First-principles data

Within PBEsol, a Ge-for-Al substitution in rhombohedral ruthenium monoaluminide (space group R3̄m, rhombohedral) (-1.5% biaxial strain in the (111) plane, 1/16 doping) is found to have an a-axis lattice constant of 4.145 Å, a unit-cell parameter c of 5.209 Å, an average distance from the dopant site to its 8 nearest neighbors of 2.534 Å and a ΔV/V (per-atom volumes) of 0.028 %. P substituting for N in Zr2CN (space group R-3m) (1 in 7) was studied in PBEsol, where its a-axis lattice constant equals 3.300 Å, its unit-cell parameter c equals 16.19 Å, its average distance from the dopant site to its 6 nearest neighbors equals 2.464 Å and its ΔV/V (per-atom volumes) equals 3.460 %. An ultrathin sheet of monoclinic SnGeSb₄Se₈ (space group Cm, monoclinic) (number of layers: 1) was studied in PBE+D3(BJ), where its E_f equals -0.23 eV/atom. An ultrathin sheet of hexagonal gallium monosulfide (space group P6̄m2, hexagonal) (4-layer) was studied in PBE+D4, where its EA equals 3.95 eV. orthorhombic ordered Ga₀.₅Al₀.₅N(100) (space group Pmn2₁, orthorhombic) (7.9 Å slab) was studied in PBE, where its mean nearest-neighbour distance equals 1.870 Å, its vertical distance between the film's topmost and bottommost nuclei equals 6.450 Å and its minimum atomic pair distance r_min equals 1.797 Å. Within RPBE, cubic CoAg₃ (space group Pm3̄m, cubic) is found to have a net spin moment of 0.42 μB/atom. A neutral S-on-Se antisite (site 2 of 3) in Cd6SSe5 (space group R3) (24-atom cell) was studied in HSE06@PBE, where its computed largest eigenvalue gap in the neighborhood of the Fermi level equals 1.470 eV and its computed occupied-unoccupied gap equals 1.470 eV. CuAu-type NiPt(110) (9.5 Å slab) was studied in WC, where its work function φ equals 5.43 eV. The (11-20) surface of MgZnSSe (space group P3m1) (6.0 Å film) was studied in PBEsol, where its IP equals 6.09 eV. Within MACE-MPA-0 (machine-learned potential), LaCeO2Te (space group I4mm) is found to have a cell volume per atom of 21.7 Å³/atom. A neutral O interstitial in cubic BaPtP (space group P2₁3, cubic) (24-atom supercell) was studied in PW91, where its electronic DOS in a window of about ±0.4 eV centered on the Fermi energy equals 0.367 states/eV per atom. orthorhombic TiGeO₄(010) (space group Cmmm, orthorhombic) (12.9 Å slab) was studied in RPBE, where its EA equals 6.17 eV.